Computed values

Q: What does DFT-r2SCAN give for ordered Ta1.5Nb0.5O5 (P1, No. 1) (uniaxially strained by +3% along [100], zero transverse strain)?
A: The calculated min. direct gap is 3.453 eV.

Q: What does DFT-HSE06 give for the magnesium selenide MgSe2 (C2/c, No. 15) (remark: doubtful)?
A: The calculated min. direct gap is 0.687 eV.